Simulation summary

- Fe₃Co₄Ge₂ in P3̄m1, #164: DFT-r2SCAN (remark: without LO-TO splitting) highest phonon wavenumber at q = 0 (without LO–TO splitting) 286 cm⁻¹